First-principles data

r2SCAN meta-GGA gives Co1 Ga1 La2 (R3m, #160) a formation energy per atom of -0.25 eV/atom.
PET-MAD-S 1.6 (machine-learned potential) gives Mo3In (P4/mmm) (remark: doubtful: it relaxed to a cell whose proportions differ from the given one's by over 8%) a bulk elastic modulus of 169 GPa.
DSH+SOC gives Ge2 S2 Se1 Sn2 Te1 (Pm, #6) a theoretical E_gap of 0.51 eV.
EAM (force field) predicts that MgAuPd2 (P4/mmm) has a modulus of rigidity (Hill average) of 31.01 GPa, a Young's modulus (Voigt–Reuss–Hill average) of 86.44 GPa, an elastic constant C11 of 158.0 GPa, an elastic constant C12 of 111.8 GPa, an elastic constant C13 of 132.7 GPa and an elastic constant C33 of 158.9 GPa.
GGA-PBEsol predicts that HgPbSe2 (Pmc21) has a directionally averaged hole effective mass (harmonic mean) of 0.531 mₑ.
HSE06+D3(BJ) predicts that S1 Se1 V1 (P3m1, #156) (on the lattice of HfSSe) has a N(E) within ~0.4 eV of EF of 0.274 states/eV per atom, a spin polarization P close to the Fermi level of 53.26 % and a maximum atom-resolved spin moment of 1.508 Bohr magnetons.
GGA-PBEsol predicts that 15R-zinc sulphide (R3m, #160) has a lowest q = 0 optical phonon frequency ν_opt (minus sign if imaginary) of 48.22 cm^-1.
GGA-PBEsol predicts that B3 In1 P3 Sb1 (R3m, #160) has a volume of 16.0 Å^3/atom.
SevenNet-0 (machine-learned potential) gives Co2 Ge1 Zn2 (P-3m1, #164) an elastic constant C44 of 34.53 GPa, a Hill-averaged Poisson ratio of 0.344, an aggregate compressional wave velocity VP of 4.555 km/s, an isotropic aggregate VS of 2.224 km/s and a Debye temperature from elastic constants of 310.3 K.
MACE-MPA-0 (machine-learned potential) gives Au1 Pd1 Si2 Sr1 (I-4m2, #119) (-2.4% uniaxial strain along [110]) an elastic strain energy of 2.532 meV/atom and a uniaxial stress σ (positive in tension) of -1.776 GPa.
HSE06+D3(BJ) predicts that Se1 Ta2 (P4/nmm, #129) (-2.4% uniaxial strain along [110]) (remark: without LO-TO splitting) has a maximum zone-center phonon frequency (no LO-TO splitting) of 242 cm^-1.
r2SCAN+rVV10 gives Ge3 Si5 V2 W2 (P4mm, #99) a volume of 13.6 Å^3/atom.
SCAN gives Ti3InN (Pm-3m) (+1.5% uniaxial strain along [001]) an elastic strain energy of -1.784 meV/atom and a uniaxial stress σ (positive in tension) of -1.635 GPa.
PET-MAD-S 1.6 (machine-learned potential) gives Ag1 As1 La1 (P63/mmc, #194) an elastic constant C44 of 31.71 GPa, a Hill-averaged Poisson ratio of 0.327, an aggregate compressional wave velocity VP of 3.758 km/s, an isotropic aggregate VS of 1.906 km/s and a Debye temperature from elastic constants of 220.5 K.
r2SCAN meta-GGA predicts that IrSnTe4 (C2/m) (+4.5% uniaxial strain along [001]) (remark: without LO-TO splitting) has a maximum zone-center phonon frequency (no LO-TO splitting) of 164 cm^-1.
r2SCAN+rVV10 gives F5 Fr2 Nb1 O1 (I4mm, #107) (-4.5% uniaxial strain along [100], other dimensions held) an elastic strain energy of 4.054 meV/atom and a uniaxial stress σ (positive in tension) of -1.458 GPa.